(3 NH$_{2}$ + 1 NH$_{3}$) per 4 top Al atoms on AlN(0001), reaction N-H* + Hf(MeCp)2Me(OMe) → N-Hf(MeCp)2Me* + MeOH (with that N pulled off the surface, so that the unit has no bond to the surface; Hf(MeCp)2Me(OMe) = methoxo(methyl)bis(methylcyclopentadienyl)hafnium), supercell area 1.00 nm², p$_{gas}$ = 10 Pa
functional: transition-state theory on optB88-vdW//r²SCAN+rVV10
remark: r2SCAN+rVV10 missed its lab check on sticking probabilities; a higher saddle may lie on the way; the polar slab has an unscreened field; with estimated vibrations
log10 of the rate constant of the reaction from the adsorbed state in s⁻¹ (250 °C): -9.2

a-SiO$_{2}$ (4.1 OH/nm²), reaction O-H* + MoF6 → O-MoF5* + HF at a full inhibitor layer of butylphosphonic acid (bound by BuPO3H2 + OH* → PC4H10O3* + H2O; 3.4 per nm²), supercell area 1.45 nm², p$_{gas}$ = 10 Pa
functional: transition-state theory on rev-vdW-DF2//r²SCAN+rVV10
remark: not checked against measurements; one patch of a glass that a learned potential made; the slab has a lower form; with estimated vibrations
log10 of the rate constant of the reaction from the adsorbed state in s⁻¹ (400 °C): -6.5

Cu(111) (clean surface), reaction [C3H7Cl2Si]* + HfCp(NMe2)3 → NMe2* + [C3H7Cl2Si]Hf(C5H5)(NMe2)2* (HfCp(NMe2)3 = (cyclopentadienyl)tris(dimethylamido)hafnium) at a full inhibitor layer of trichloro(propyl)silane (bound by Si(nPr)Cl3 → SiC3H7Cl2* + Cl*; 2.0 per nm²), supercell area 1.48 nm², p$_{gas}$ = 10 Pa
functional: transition-state theory on rev-vdW-DF2//r²SCAN+rVV10
remark: not checked against measurements; an unconfirmed saddle; with estimated vibrations
log10 of the rate constant of the reaction from the adsorbed state in s⁻¹ (250 °C): -2.2

amorphous WO$_{3}$ with an OH density of 4.1 nm⁻², as a model of native W oxide, reaction Hf(NMe2)4 → HfC8H24N4(H2)* (in which the surface's O-H bond parts, with what it took from the surface in brackets; Hf(NMe2)4 = tetrakis(dimethylamido)hafnium) at a full inhibitor layer of acetic acid (bound by AcOH + OH* → C2H3O2* + H2O; 3.4 per nm²), less one molecule per cell,, supercell area 1.46 nm², p$_{gas}$ = 10 Pa
functional: transition-state theory on optB88-vdW//r²SCAN+rVV10
remark: not checked against measurements; one patch of a glass that a learned potential made; with estimated vibrations
log10 of the rate constant of the reaction from the adsorbed state in s⁻¹ (250 °C): 6.0

bare TiN(100), reaction SiMe2(nBu)(NMe2) → SiMe2(nBu)* + NMe2* (SiMe2(nBu)(NMe2) = butyl(dimethylamino)dimethylsilane), 1.16 nm² cell, gas at 10 Pa
functional: transition-state theory on rev-vdW-DF2//r²SCAN+rVV10
remark: this method missed its lab check on sticking probabilities; crowded by its periodic images; with estimated vibrations
log10 of the rate constant of the reaction from the adsorbed state in s⁻¹ (250 °C): 0.6

amorphous Si3N4 with 4.3 NH2 and 4.3 NH per nm², reaction N-[C3H7Cl2Si]* + HfCl4 → N-HfCl3* + [C3H7Cl2Si]Cl at a full inhibitor layer of trichloro(propyl)silane (bound by Si(nPr)Cl3 + H* → SiC3H7Cl2* + HCl; 2.6 per nm²), 1.16 nm² cell, gas at 10 Pa
functional: transition-state theory on HSE06-D3(BJ)//r²SCAN+rVV10
remark: not checked against measurements; a higher saddle may lie on the way; its edge-sharing tetrahedra may be unusually reactive; one patch of a glass that a learned potential made; the slab has a lower form; with estimated vibrations
log10 of the rate constant of the reaction from the adsorbed state in s⁻¹ (250 °C): -15.2

a-Al$_{2}$O$_{3}$ (7.2 OH/nm²), reaction MoCp2H2 → MoH(C5H5)2* + H* (MoCp2H2 = bis(cyclopentadienyl)dihydridomolybdenum), supercell area 1.11 nm², p$_{gas}$ = 10 Pa
functional: transition-state theory on ωB97M-V//r²SCAN+rVV10
remark: r2SCAN+rVV10 missed its lab check on sticking probabilities; one patch of a glass that a learned potential made; the slab has a lower form; with estimated vibrations
log10 of the rate constant of the reaction from the adsorbed state in s⁻¹ (250 °C): -6.4

Ru(0001) (clean surface), reaction HfCl4 → HfCl3* + Cl* at a full inhibitor layer of hexanethiol (bound by HexSH → C6H13S* + ½ H2; 5.7 per nm²), less one molecule per cell,, supercell area 1.57 nm², p$_{gas}$ = 10 Pa
functional: transition-state theory on optB88-vdW//r²SCAN+rVV10
remark: not checked against measurements; from a constrained structure, not a true saddle; the inhibitors move aside, over an unknown barrier; the top may be a constrained point on the way into the layer; with estimated vibrations
log10 of the rate constant of the reaction from the adsorbed state in s⁻¹ (250 °C): 0.6